DFT results

| Crystal | Space group | Case | Method | Remark | Result |
|---|---|---|---|---|---|
| FeRh4Si2 | R-3m | Cr substituting for Fe, 1 in 4 | DFT (r2SCAN) | - | density of states within about 0.4 eV of the Fermi energy 0.368 states/eV per atom; spin polarization near E_F 4.10 %; total spin moment per cell 15.41 μ_B; highest spin magnetic moment among all atomic sites 3.329 μ_B |
| OsOCl2 | Immm | - | TM | doubtful | density of states within about 0.4 eV of the Fermi energy 0.256 states/eV per atom |
| HfNbTi3C5 | R3m | neutral Ti antisite on the Nb site, supercell size: 40 atoms | r2SCAN+rVV10 | - | density of states within about 0.4 eV of the Fermi energy 0.187 states/eV per atom |
| In2NAs | Pmc21 | neutral In vacancy (site 2 of 2), 32-atom cell | WC | - | density of states within about 0.4 eV of the Fermi energy 0.237 states/eV per atom |
| Sc3CoAl3Sn2 | P31m | neutral C interstitial, supercell size: 27 atoms | DFT (LDA) | - | density of states within about 0.4 eV of the Fermi energy 0.459 states/eV per atom |
| Ba2CuSn3 | Fmmm | neutral Ba vacancy defect (next to 4 Cu and 8 Sn), supercell size: 24 atoms | optB88-vdW | - | density of states within about 0.4 eV of the Fermi energy 0.453 states/eV per atom |
| Pt3Cu2Al10 | I4/mmm | neutral Al-on-Pt antisite (site 1 of 2), 30-atom cell | DFT (r2SCAN) | - | density of states within about 0.4 eV of the Fermi energy 0.318 states/eV per atom |
| Ti2Co5Ag3 | P3m1 | Cd substitutional on Ag (site 1 of 3), 11.1% Cd substitution | DFT (r2SCAN) | - | density of states within about 0.4 eV of the Fermi energy 0.834 states/eV per atom; spin polarization near E_F -42.99 %; total spin moment per cell 27.21 μ_B; highest spin magnetic moment among all atomic sites 1.986 μ_B |
| Mg4ZnIn5 | P-1 | - | DFT (LDA) | - | density of states within about 0.4 eV of the Fermi energy 0.390 states/eV per atom |
| Mg3IrZn8 | P3m1 | - | hybrid DFT (HSE06) | - | density of states within about 0.4 eV of the Fermi energy 0.231 states/eV per atom |
| Y6Zn5Sn | Immm | - | DFT (PBEsol) | - | density of states within about 0.4 eV of the Fermi energy 0.769 states/eV per atom; isotropic shear modulus μ (Hill approximation) 36.05 GPa; E_Hill 91.82 GPa; ν_VRH 0.274 |
| RhBi4 | C2/m | neutral Rh vacancy defect, supercell size: 30 atoms | hybrid DFT (HSE06) | - | density of states within about 0.4 eV of the Fermi energy 0.464 states/eV per atom |
| ZrNi2Si2 | I4/mmm | Pd substituting for Ni, 1 in 10 | hybrid DFT (HSE06) | - | density of states within about 0.4 eV of the Fermi energy 0.390 states/eV per atom |
| Ru5Sn7 | I4mm | - | LAK | doubtful: the average over energy may be far from the value at the Fermi level itself, and can even change the other way | density of states within about 0.4 eV of the Fermi energy 0.637 states/eV per atom |
| Co2Al2Ge | P-3m1 | neutral Co interstitial, 30-atom cell | DFT (r2SCAN) | - | density of states within about 0.4 eV of the Fermi energy 0.487 states/eV per atom |
| Sc6As2SeS | Pm | - | r2SCAN+rVV10 | - | density of states within about 0.4 eV of the Fermi energy 0.619 states/eV per atom |
| Co2NiCu5 | Pmm2 | - | DFT (PBEsol) | - | density of states within about 0.4 eV of the Fermi energy 0.786 states/eV per atom; spin polarization near E_F -40.43 %; highest spin magnetic moment among all atomic sites 1.617 μ_B |
| GaBPSb | Cm | neutral Sb vacancy defect (site 2 of 3), supercell size: 24 atoms | MS1 | - | density of states within about 0.4 eV of the Fermi energy 0.150 states/eV per atom |
| Th3P4-type Pa3As4 | - | - | DFT (r2SCAN) | - | density of states within about 0.4 eV of the Fermi energy 1.681 states/eV per atom |
| PrLiIn5 | P4/mmm | - | hybrid DFT (HSE06) | - | density of states within about 0.4 eV of the Fermi energy 0.331 states/eV per atom; spin polarization near E_F -2.64 %; highest spin magnetic moment among all atomic sites 2.031 μ_B |
| Ca2CuO3 (dicalcium cuprate) | Immm | H substitutional on O (next to 1 Cu), 3.7% H substitution | HISS | doubtful: the cell isn't fully relaxed | density of states within about 0.4 eV of the Fermi energy 0.066 states/eV per atom |
| Hf2V3Rh | R-3m | neutral Rh antisite on the Hf site, supercell size: 24 atoms | optB88-vdW | - | density of states within about 0.4 eV of the Fermi energy 1.107 states/eV per atom |
| PtAu2Sn3 | R-3c | Ga substitutional on Sn, on 1 of 12 sublattice sites | DFT (PBEsol) | - | density of states within about 0.4 eV of the Fermi energy 0.393 states/eV per atom |
| MgZnGa6 | P4/mmm | - | AM05 | - | density of states within about 0.4 eV of the Fermi energy 0.366 states/eV per atom |
| Pd9Cu2Bi | P4/mmm | - | DFT (r2SCAN) | - | density of states within about 0.4 eV of the Fermi energy 0.784 states/eV per atom |
| MnPd6Ni | P4/mmm | Co substitutional on Ni, on 1 of 4 sublattice sites | DFT (LDA) | - | density of states within about 0.4 eV of the Fermi energy 1.375 states/eV per atom; spin polarization near E_F -17.92 %; total spin moment per cell 24.95 μ_B; highest spin magnetic moment among all atomic sites 3.819 μ_B |
| Zr3MoRh2 | P-3m1 | Au substitutional on Rh (site 1 of 3), on 1 of 12 sublattice sites | TM | - | density of states within about 0.4 eV of the Fermi energy 0.605 states/eV per atom |
| Ta2NbMoSe8 | P-6m2 | - | rVV10 | - | density of states within about 0.4 eV of the Fermi energy 0.569 states/eV per atom |
| Sc2TiN3 | I4/mmm | B substitutional on N (next to 5 Sc and 1 Ti), on 1 of 15 sublattice sites | hybrid DFT (HSE06) | - | density of states within about 0.4 eV of the Fermi energy 0.126 states/eV per atom |
| Ti2Co3Al | Cmmm | Mo substitutional on Ti, on 1 of 8 sublattice sites | DFT (r2SCAN) | - | density of states within about 0.4 eV of the Fermi energy 0.380 states/eV per atom; spin polarization near E_F 80.01 %; total spin moment per cell 10.03 μ_B; highest spin magnetic moment among all atomic sites 1.300 μ_B |
| Co2ZrGe2 | Fmmm | - | SOGGA | - | density of states within about 0.4 eV of the Fermi energy 0.697 states/eV per atom |
| La2Pd6BSn | C2/m | - | MVS | - | density of states within about 0.4 eV of the Fermi energy 0.471 states/eV per atom |